Computed values

crystal; system; method; remark; result
O interstitial in amorphous InGaZnO4; site of a peroxide dumbbell at defect charge 0, one O lying 1.91 Å from Ga and 2.63 Å from In, its partner 2.17 and 2.24 Å from two In atoms; HSE06 (relaxed in HSE06); "a learned potential made the glass; not checked against measurements, and a related check on crystals missed; one site in one model; includes a lasting rearrangement of the glass"; (−2/0) thermodynamic transition level above the valence band edge 1.39 eV
low quartz (SiO2); vacancy–aluminum complex (Vac_O–Al_Si), minimum-energy configuration at every charge state; HSE06; not checked against measurements; "linear strain dependence of the formation energy under in-plane biaxial tension on (001), defect charge -1, Fermi level pinned at the valence band edge -26 meV/%; minimum ∂E_form/∂ε over orientations, uniaxial tension along [100] with lateral relaxation, charge state -1, Fermi level at E_v -27 meV/%; maximum strain derivative of the defect formation energy over orientations, uniaxial tension along [100], charge state -1, Fermi level at the VBM -2 meV/%"